First-principles data

MS2 predicts that SrCa3O8 [P2] (remark: doubtful: it includes the strain energy of another functional's geometry) has a formation energy referenced to the C2/c phases of SrO2 and CaO2 of 14.03 meV/atom.